## freestanding (100)-oriented cubic fluorite CeO2 (Fm-3m) film 6 cation layers thick, adsorbate density 4 H2O/29 Å² on each face
one-shot HSE06 on r²SCAN+rVV10 orbitals and geometries results
remark: not checked against measurements
energy relative to the bulk cubic (fluorite, Fm-3m) phase and free H2O at 0 K: -161.7 meV per cation